DFT results

Crystal, Space group, Theory, Result, measured
SeO2, Pna21, r2SCAN+rVV10, crystallographic density Dx 4.26 g/cm³; energy above the convex hull of competing phases 31 meV/atom; atomization energy per atom 3.52 eV per atom, "SeO2 (selenolite, P42/mbc): density = 4.16 g/cm³ (calculated from X-ray cell)"
RbB5C, Pmc21, r2SCAN meta-GGA, crystallographic density Dx 3.46 g/cm³; energy above the convex hull of competing phases 16 meV/atom; atomization energy per atom 5.72 eV per atom, -
HgF2, Fm-3m, r2SCAN meta-GGA, crystallographic density Dx 9.28 g/cm³; energy above the convex hull of competing phases -221 meV/atom; atomization energy per atom 2.35 eV per atom, cohesive energy = 2.25 eV per atom (heats of formation)
PdPb2, I4/mcm, r2SCAN meta-GGA, crystallographic density Dx 12.20 g/cm³; energy above the convex hull of competing phases -3 meV/atom; atomization energy per atom 3.46 eV per atom; DOS at EF 0.50 per eV per atom, -
Pb4PtS3, Pm-3m, r2SCAN meta-GGA, crystallographic density Dx 9.25 g/cm³; energy above the convex hull of competing phases 71 meV/atom; atomization energy per atom 3.73 eV per atom; DOS at EF 0.10 per eV per atom, -
CuHgSCl, Pmma, r2SCAN+D4, crystallographic density Dx 6.18 g/cm³; energy above the convex hull of competing phases 15 meV/atom, "CuHgSCl (orthorhombic): density = 6.16 g/cm³ (298 K, experimental density)"
CdBi2Se, P63/mmc, r2SCAN+rVV10, crystallographic density Dx 7.31 g/cm³; energy above the convex hull of competing phases 147 meV/atom; atomization energy per atom 2.50 eV per atom; DOS at EF 0.01 per eV per atom, -
YTh2Se4, C2/m, r2SCAN+rVV10, crystallographic density Dx 7.36 g/cm³; energy above the convex hull of competing phases 77 meV/atom; atomization energy per atom 5.91 eV per atom; DOS at EF 0.40 per eV per atom, -
NiCoF6, P-1, r2SCAN+U, crystallographic density Dx 4.25 g/cm³, -
wurtzite-stannite Cu2MgSiS4, -, r2SCAN meta-GGA, crystallographic density Dx 3.43 g/cm³; energy above the convex hull of competing phases 2 meV/atom; atomization energy per atom 4.09 eV per atom, "density = 3.392 g/cm³ (orthorhombic, from X-ray cell)"
CaGa2AsH2, P1, r2SCAN meta-GGA, crystallographic density Dx 4.07 g/cm³; energy above the convex hull of competing phases 52 meV/atom; atomization energy per atom 3.01 eV per atom, -
orthorhombic CaSnO3, -, r2SCAN meta-GGA, crystallographic density Dx 5.55 g/cm³; energy above the convex hull of competing phases -24 meV/atom; atomization energy per atom 5.27 eV per atom, "density = 5.572 g/cm³ (perovskite type, X-ray cell volume)"
Sc2RhZn3, R-3m, r2SCAN meta-GGA, crystallographic density Dx 6.63 g/cm³; atomization energy per atom 3.55 eV per atom; DOS at EF 0.698 per eV per atom, -
costibite CoSbS, -, r2SCAN meta-GGA, crystallographic density Dx 6.92 g/cm³; energy above the convex hull of competing phases 10 meV/atom; atomization energy per atom 3.77 eV per atom, "density = 6.89 g/cm³ (costibite, calculated from cell, X-ray)"
SbPI6, R3, r2SCAN+rVV10, crystallographic density Dx 4.73 g/cm³; energy above the convex hull of competing phases 22 meV/atom; atomization energy per atom 2.08 eV per atom, -
Cs2TeSe2, Imm2, r2SCAN+rVV10, crystallographic density Dx 4.94 g/cm³; atomization energy per atom 2.91 eV per atom, -
Hf2BeSi, Pmn21, r2SCAN meta-GGA, crystallographic density Dx 10.09 g/cm³; energy above the convex hull of competing phases -10 meV/atom; atomization energy per atom 5.99 eV per atom; DOS at EF 0.44 per eV per atom, -
Na2MgSnS4, P2/m, r2SCAN meta-GGA, crystallographic density Dx 3.25 g/cm³; energy above the convex hull of competing phases 3 meV/atom; atomization energy per atom 3.56 eV per atom, -
Cs2P3, Fmmm, r2SCAN+rVV10, crystallographic density Dx 3.40 g/cm³; energy above the convex hull of competing phases -59 meV/atom; atomization energy per atom 3.06 eV per atom, -
Sr3Mn4Hg2P6, C2/m, r2SCAN+rVV10, crystallographic density Dx 5.46 g/cm³; energy above the convex hull of competing phases 26 meV/atom; atomization energy per atom 3.65 eV per atom, -
BiHg2F5, Amm2, optB86b-vdW, crystallographic density Dx 8.54 g/cm³; energy above the convex hull of competing phases 54 meV/atom, -
LaH2S2Cl, P21/m, r2SCAN meta-GGA, crystallographic density Dx 3.37 g/cm³; energy above the convex hull of competing phases -7 meV/atom; atomization energy per atom 4.06 eV per atom, -
Ba2SrUO6, R-3, DFT (PBEsol), crystallographic density Dx 6.78 g/cm³, -
KLiPb2Te3, R3m, r2SCAN meta-GGA, crystallographic density Dx 5.86 g/cm³; energy above the convex hull of competing phases 25 meV/atom; atomization energy per atom 2.93 eV per atom, -
elpasolite Cs2KCoF6, -, r2SCAN+rVV10, crystallographic density Dx 4.66 g/cm³; energy above the convex hull of competing phases -49 meV/atom; atomization energy per atom 4.12 eV per atom, -
RbBSe3, P21/c, r2SCAN+rVV10, crystallographic density Dx 4.19 g/cm³; energy above the convex hull of competing phases -9 meV/atom; atomization energy per atom 3.71 eV per atom, -
NaLi3Pd2H6, Pmm2, r2SCAN meta-GGA, crystallographic density Dx 3.64 g/cm³; energy above the convex hull of competing phases 31 meV/atom; atomization energy per atom 2.70 eV per atom; DOS at EF 0.13 per eV per atom, -
Sr2Ir5B4, Fmmm, r2SCAN meta-GGA, crystallographic density Dx 12.34 g/cm³; energy above the convex hull of competing phases 12 meV/atom; atomization energy per atom 6.44 eV per atom; DOS at EF 0.38 per eV per atom, -
LuAgSe2, R3m, r2SCAN+rVV10, crystallographic density Dx 7.28 g/cm³; energy above the convex hull of competing phases 29 meV/atom; atomization energy per atom 4.62 eV per atom, "LuAgSe2 (orthorhombic, AgErSe2 type, P212121): density = 7.64 g/cm³ (X-ray density)"
LiInGeTe4, Pc, r2SCAN+rVV10, crystallographic density Dx 5.16 g/cm³; energy above the convex hull of competing phases 17 meV/atom; atomization energy per atom 3.05 eV per atom, -
Hg4ZrCl6, P-31m, r2SCAN+rVV10, crystallographic density Dx 6.92 g/cm³; energy above the convex hull of competing phases 103 meV/atom; atomization energy per atom 2.68 eV per atom; DOS at EF 0.13 per eV per atom, -
PdAsP, Cc, r2SCAN+rVV10, crystallographic density Dx 6.48 g/cm³; energy above the convex hull of competing phases 38 meV/atom; atomization energy per atom 4.07 eV per atom, -